First-principles data

hybrid DFT (HSE06) gives Ga substituting for Co (site 1 of 2) in Co<sub>4</sub>PtNi<sub>15</sub> (No. 123) (25% Ga doping) a density of states within about 0.4 eV of the Fermi level of 0.326 states/eV per atom, a spin polarisation near the Fermi level of -36.27 %, a net spin moment of the cell of 17.83 μB and a largest spin moment on one atom of 2.254 μB. DFT (LDA) predicts that Se substituting for O (5-fold site) in Ti<sub>4</sub>O<sub>5</sub> (No. 87) (substitution level 1/20) has a density of states within about 0.4 eV of the Fermi level of 0.481 states/eV per atom. HSE12 predicts that a neutral In vacancy (site 3 of 3) in Pd<sub>4</sub>AuIn<sub>3</sub> (No. 123) (periodic cell with 32 atoms) has a density of states within about 0.4 eV of the Fermi level of 0.294 states/eV per atom. hybrid DFT (HSE06) gives Ag substituting for Zn in Ir3Zn (I4/mmm) (1 in 8) a density of states within about 0.4 eV of the Fermi level of 0.450 states/eV per atom. DFT (PBEsol) gives LaPd<sub>7</sub> (No. 225) a density of states within about 0.4 eV of the Fermi level of 1.077 states/eV per atom. DFT (PBEsol) gives the neutral Mo vacancy in Nb₂MoCN₂ (P3m1) (24-atom supercell) a density of states within about 0.4 eV of the Fermi level of 0.388 states/eV per atom. r2SCAN+rVV10 gives Ca<sub>2</sub>Rh<sub>4</sub>GaSn<sub>3</sub> (No. 21) a density of states within about 0.4 eV of the Fermi level of 0.466 states/eV per atom. DFT (PBEsol) predicts that Sn substituting for Bi (site 2 of 2) in Sr<sub>3</sub>BiO<sub>6</sub> (No. 148) (substitution level 1/4) has a density of states within about 0.4 eV of the Fermi level of 0.970 states/eV per atom. DFT (r2SCAN) predicts that Ti<sub>3</sub>VO<sub>6</sub> (No. 6) (remark: doubtful: it relaxed to a cell whose proportions differ from the given one's by over 8%) has a density of states within about 0.4 eV of the Fermi level of 0.347 states/eV per atom, a spin polarisation near the Fermi level of -17.41 % and a largest spin moment on one atom of 1.890 μB. HSE12s predicts that Sn<sub>8</sub>Si<sub>7</sub>C (No. 1) has a density of states within about 0.4 eV of the Fermi level of 0.092 states/eV per atom. AM05 predicts that Pd substituting for Pt (site 2 of 3) in RhPt<sub>3</sub>Zn<sub>4</sub> (No. 123) (16.7% Pd doping) has a density of states within about 0.4 eV of the Fermi level of 0.256 states/eV per atom. DFT (PBEsol) predicts that W substituting for U in YUO<sub>4</sub> (No. 141) (substitution level 1/4) (remark: doubtful) has a density of states within about 0.4 eV of the Fermi level of 0.688 states/eV per atom and a spin polarisation near the Fermi level of 76.56 %.